Ir10Cu2Au16Be12Cd2Al3 in C2/m | r²SCAN | atomic volume 14 Å³ per atom
NaInP2S6 in R3 | r²SCAN+rVV10 | atomic volume 22 Å³ per atom
InAs3O9 in Cc | r²SCAN | ΔH_f -1.4 eV per atom
TbZr2Te4 in C2/m | r²SCAN | modulus of rigidity (G) 29 GPa | Young's modulus 75 GPa
ZnAl6GeP8 in Cm | r²SCAN | D_calc 2.78 g/cm3 | formation energy with respect to competing phases 26 meV atom⁻¹ | crystal binding energy relative to isolated atoms 3.98 eV per atom
W3TeS5 in Cmc21 | r²SCAN+rVV10 | D_calc 7.84 g/cm3 | formation energy with respect to competing phases 25 meV atom⁻¹ | crystal binding energy relative to isolated atoms 5.52 eV per atom
Fe2Co3NiCuTe in R-3m, no. 166 | r²SCAN | atomic volume 14 Å³ per atom
Sc2Ti3O9 in C2/c, no. 15 | r²SCAN | modulus of rigidity (G) 81 GPa | Young's modulus 213 GPa
HfNbSi in I4/mmm, (001) surface | r²SCAN | surface energy γ 2.1 J/m^2
SrBe4O5 in C2 | HSEsol | calculated bandgap 6.0 eV
BiZrTe2 in P21/m, no. 11 | r²SCAN+rVV10 | calculated bandgap 0.0 eV
Ni6RuPt5 in P4/mmm, no. 123 | r²SCAN | calculated bandgap 0.0 eV